DFT results

* La$_{2}$PtSi$_{2}$ [C2/m, monoclinic], neutral point defect H$_{\mathrm{i}}$, supercell of 30 atoms: DFT (r2SCAN) (remark: doubtful: the average over energy may be far from the value at the Fermi level itself, and can even change the other way) mean density of states in a window of roughly ±0.4 eV centred on E$_{F}$ 0.531 states/eV per atom